DFT results

| Crystal | Symmetry | Functional | Formation energy per atom [eV atom⁻¹] |
|---|---|---|---|
| AgRhS2 | P21/m | r2SCAN | -0.47 |